V2GaC in P63/mmc, -1.5% biaxial strain in the (0001) plane by PBEsol => volume 11 Å³/atom
tetragonal ordered In0.2Al0.8Sb in I-4m2, #119, -2.4% biaxial strain in the (001) plane by PBEsol (remark: doubtful) => mean electronic relative permittivity 12.63, long-wavelength refractive index (mean over directions) 3.554